Simulation summary

Within GGA-PBEsol, Ni6AuAg3Sn2 (space group P3m1) is found to have a GH of 47.09 GPa, an aggregate Young's modulus Y (VRH) of 126.6 GPa, a C11 of 203.5 GPa, a C12 of 101.3 GPa, a C13 of 94.90 GPa and a C33 of 230.0 GPa.